Calculated properties

wurtzite gallium mononitride (P63mc, no. 186), Pt incorporated on the Ga sublattice (Pt_Ga), charge -1, spin 1, about C3v symmetry, nucleus: Ga with 4 N at 1.90 to 1.96 Å, 3.42 Å from the atom with the most spin, mean of 3 alike / DD-PBE0 on HSE06 geometries / quadrupole coupling eQVzz/h of ⁶⁹Ga -12.4 MHz / net spin on the atom (in its Voronoi cell) 0.002 electrons
beta-Ga2O3 (C2/m), In on Ga's site next to Li on Ga's site, charge -1, spin 1/2, on the Ga site with 4 O at a mean 1.84 Å and the Ga site with 6 O at a mean 2.00 Å, about C1 symmetry, nucleus: Ga with 6 O at 1.84 to 2.12 Å, 4.21 Å from the atom with the most spin / DFT-HSE06 / quadrupole coupling eQVzz/h of ⁶⁹Ga -25.2 MHz / field-gradient asymmetry η 0.63 / net spin on the atom (in its Voronoi cell) 0.000 electrons